appearance of F⁺ from gaseous COF$_2$ under electron impact (co-products: FCO + 2 e⁻) | PBE0-D3(BJ)//ωB97X-D3(BJ) (remark: not checked against measurements) | thermodynamic threshold energy at 0 K 22.59 eV